{"compound": "Sb2S3", "space_group": "P21/c", "experimental value": "Sb2S3 (black, Pnma): density 4.6 g/cm³ (298 K)", "method": "HSE06+D3", "cell length a [Å]": 4.375, "b lattice parameter [Å]": 10.08, "unit-cell parameter c [Å]": 13.06, "ρ [g/cm3]": 4.143, "mean nearest-neighbour (NN) spacing [Å]": 2.449, "lattice parameter β (conventional cell) [deg]": 109.1}